Calculated properties

| compound | symmetry | system | theory | vibrational energy ħω of B in the fixed host (lower of two modes across the path) [meV] | vibrational energy ħω of B in the fixed host (higher of two modes across the path) [meV] |
|---|---|---|---|---|---|
| tetragonal Ta4N5 | I4/m | B diffusing interstitially, at the highest saddle for diffusion along [001], B next to 1 N, host N displaced off the lattice sites | r²SCAN | 87 | 193 |